CsYSn4S10 (P-1) / r²SCAN+rVV10 / ΔEf -0.92 eV per atom
Au5Ge3F (P21/m, no. 11) / DFT (r2SCAN) / ΔEf -0.30 eV per atom
V2MoS6 (P63/mmc, no. 194) / r²SCAN+rVV10 / ΔEf -1.03 eV per atom
Cs3PrN2 (Pbcn, no. 60), spin polarization neglected / DFT (r2SCAN) / ΔEf -0.13 eV per atom
KBaSr4Ti4V2N12 (P4mm, no. 99) / DFT (r2SCAN) / ΔEf -1.43 eV per atom
CsV2CTe2 (P4/mmm, no. 123) / DFT (r2SCAN) / ΔEf -0.58 eV per atom
Bi2IrVTe6 (Pc) / r²SCAN+rVV10 / ΔEf -0.29 eV per atom
Mn7Ir4Ga (I-4m2) / DFT (r2SCAN) / ΔEf -0.45 eV per atom
hafnium ditelluride (R-3m, no. 166) / rev-vdW-DF2 / ΔEf -0.80 eV per atom
ZnSc2CrO6 (Pmc21, no. 26) / r²SCAN+U / ΔEf -2.87 eV per atom
Ca2Y2O5 (P-1) / DFT (r2SCAN) / ΔEf -3.47 eV per atom
OsTe2Cl12 (P-1) / r²SCAN+rVV10 / ΔEf -0.76 eV per atom